Compound  Symmetry  System  Functional  Remark  Result  expt.
V3GeSe8  -  sheet  LDA  doubtful  work function φ 5.4 eV  -
Zn₃InGaO₆  R3m, rhombohedral  -  r²SCAN+rVV10  -  computed minimum direct band gap 1.467 eV  -
ordered Sc₀.₇₅Ga₀.₂₅N  R-3m, rhombohedral  +1.5% uniaxial strain along [11-20]  PBEsol  -  computed minimum direct band gap 1.040 eV  -
Co3O4  Fd-3m  -  PBEsol  doubtful  mass density 6.430 g/cm³; mean nearest-neighbor separation 1.868 Å; lattice parameter a 7.923 Å; mean distance between the Co site and its first-shell neighbors 1.892 Å  density = 6.07 g/cm³ (cubic, 298 K), a = 8.063 Å (spinel, calcined catalyst powder, 36.8 nm crystallites, XRD)
Cd₃SeTe₂  Imm2, orthorhombic  -  r2SCAN  -  lattice parameter a 4.544 Å; b-axis length 13.63 Å; unit-cell edge length c 6.400 Å; mass density 5.627 g/cm³; mean nearest-neighbor separation 2.723 Å; d_min(Se–first shell) 2.663 Å  -
ordered Mg₀.₅Zn₀.₅O  P3m1, trigonal  -1.5% biaxial strain in the (0001) plane  HSE06@PBE  -  computed electronic band gap 3.6 eV  Mg0.5Zn0.5O (alloy): band gap = 4.5 eV (film)
WP  P-6m2, hexagonal  -  PBE  -  formation enthalpy -0.4 eV/atom  -
ordered GaSe₀.₇₅S₀.₂₅  Pm, monoclinic  -  LDA  doubtful  effective mass of electrons 0.13 m₀  -
In₅Sn  R32, rhombohedral  +1% biaxial strain in the (0001) plane  PBE+SOC  -  average volume per atom 28 Å³ per atom  -
perovskite-type RbNbO₃  Amm2, orthorhombic  -1.2% uniaxial strain along [001]  PBEsol  -  energy difference ΔE with respect to the unstrained lattice 1.104 meV per atom; stress along the uniaxial loading direction (positive for tension) -1.931 GPa  -
PbSnSeTe  R3m, rhombohedral  -  TPSS  -  computed electronic band gap 0.2 eV  -
Co₂Ir  I4/mmm, tetragonal  at 5 GPa  PBEsol  -  density of states within about 0.4 eV of the Fermi energy 1.329 states/eV per atom; largest local magnetic moment (spin contribution) 1.433 Bohr magnetons  -